First-principles data

Formula, Symmetry, System, Method, Remark, Result
MnGeCl4, C2/m, -, MS0, -, calculated band gap 3.2 eV
La2Ag2SiSn, P3m1, "neutral N interstitial, 24-atom cell", DFT-PBEsol, -, density of electronic states g(E) within roughly 0.4 eV on either side of the Fermi level 0.365 states/eV per atom
rock salt zirconium(IV) carbide, -, "sulfur at the carbon position (S_{C}), 1 of 16 replaced", DFT-HSE06, -, density of electronic states g(E) within roughly 0.4 eV on either side of the Fermi level 0.140 states/eV per atom
tetragonal molybdenum digermanide, -, "silver at the germanium position (Ag_{Ge}), 1 of 18 replaced", DFT-r2SCAN, -, unit-cell edge length a 3.317 Å; lattice parameter c 8.293 Å; mean dopant–neighbour distance over the 10 closest atoms 2.761 Å; atomic volume change ΔΩ/Ω_0 1.089 %
MgTiF6 (magnesium fluorotitanate), R-3, "gold at the magnesium position (Au_{Mg}), 1 of 4 replaced", DFT-HSE06, doubtful, calculated maximum gap around the Fermi energy 1.707 eV
AlHf2, I4/mcm, -, DFT-r2SCAN, -, enthalpy of formation -0.3 eV/atom
Ta2Co, I4/mcm, "Hf substituting for Ta, 1 in 16", optB86b-vdW, doubtful: it includes the strain energy of another functional's geometry, substitution energy E_sub 0.1 eV
ZnZr2Si, C2, "molybdenum at the zirconium position (Mo_{Zr}) (next to 3 Si and 4 Zn), 1 of 14 replaced", DFT-HSE06, -, substitution energy E_sub 1.5 eV
Mn2PbBr6, C2/m, -, SevenNet-0+D3(BJ) (machine-learned potential), -, mean atomic volume 30 Å³ per atom
Ca5SrS6, C2/m, -, DD-PBE0, -, calculated maximum gap around the Fermi energy 3.949 eV; calculated occupied-unoccupied gap 3.949 eV
Sn2In2AuSb, R-3m, "(10-10) face, slab thickness = 9.2 Å", DFT-HSE06, -, density of electronic states g(E) within roughly 0.2 eV on either side of the Fermi level 0.330 states/eV per atom
Nb2Ta5N7, P-6m2, "tungsten at the niobium position (W_{Nb}), with 25% tungsten", BEEF-vdW, -, calculated occupied-unoccupied gap 0.000 eV